First-principles data

Cs2HfF4Br2 (space group No. 12); PET-MAD-S 1.6+D3(BJ) (machine-learned potential) (remark: doubtful: it relaxed to a cell whose proportions differ from the given one's by over 8%); enthalpy of formation: -3.18 eV/atom
Zr-V-Pt-Ga compound ZrVPt4Ga2 (space group No. 187), 1/1 superlattice; r2SCAN; enthalpy of formation: -0.80 eV/atom
Cr2Co2SiGe (space group No. 164), 2/2 superlattice; PBEsol; enthalpy of formation: -0.24 eV/atom
orthorhombic VIr; r2SCAN+SOC; enthalpy of formation: -0.60 eV/atom